crystal; space group; case; method; remark; result
Pt2S2SeTe; P2/m; neutral Pt-on-Te antisite, 24-atom cell, from the pure elements; r²SCAN; doubtful: it includes the strain energy of another functional's geometry; defect formation enthalpy ΔHf 0.64 eV
barium manganese platinum oxide BaMnPtO6; P312; (11-20) slab, 5.1 Å thick layer; HISS; doubtful: the cells may be in different spin or electronic states, so their differences needn't come from the stated change; electron affinity χ 5.01 eV